First-principles data

With r2SCAN, we obtain for Ag5IO6 (R-3c, rhombohedral) an electrons per atom (filled shells, Ag 4d) of 9.8, a band centre from the valence band top (filled shells, Ag 4d) of -2.37 eV, an electrons per atom (filled shells, I 5p) of 1.5, a band centre from the valence band top (filled shells, I 5p) of -7.09 eV, an electrons per atom (filled shells, O 2p) of 5.0 and a band centre from the valence band top (filled shells, O 2p) of -3.57 eV.

With r2SCAN+U, we obtain for Ni3Ti(PO4)4 (Pm, monoclinic) a resistivity times mean free path along worst axis of 518 ×10⁻¹⁶ Ω m² and a spin polarisation of current of 100 %.

Calculations on AlCrSe3 (Pnma, orthorhombic) with r2SCAN yield a hole mass (along b) of 2.8 m_e, a hole mass (along a) of 7.1 m_e and a hole mass (along c) of 9.2 m_e.

With r2SCAN, we obtain for Y2FeAlC (P4/mmm, tetragonal) a colour CIELAB (L*) of 79, a colour CIELAB (a*) of -4, a colour CIELAB (b*) of 4 and a colour CIELAB (C*) of 5.

With r2SCAN, we obtain for Ba2Pd2Sn (Immm, orthorhombic) a mean Bader basin volume (Ba) of 27.8 Å³, a mean Bader basin volume (Pd) of 26.5 Å³ and a mean Bader basin volume (Sn) of 32.3 Å³.

With r2SCAN, we obtain for TaNb9 (P4/mmm) a shear modulus of 25.7 GPa, a Young's modulus of 73.6 GPa, a Poisson ratio of 0.43, a density of 9.37 g/cm³, a hydrostatic bulk modulus of 177 GPa and a universal anisotropy index of 2.7.

With r2SCAN, we obtain for Ir2PtB2 (I4/mmm, tetragonal) a volume of 11.6 Å³/atom.

With r2SCAN+rVV10, we obtain for C16H18Cu3N2O18P4 (P-1, triclinic) a bulk over shear modulus of 2.02, a longitudinal sound speed of 4.59 km/s, a transverse sound speed of 2.51 km/s, a mean sound speed of 2.80 km/s, a Debye temperature of 390 K and a minimum lattice thermal conductivity of 1.2 W/(m K).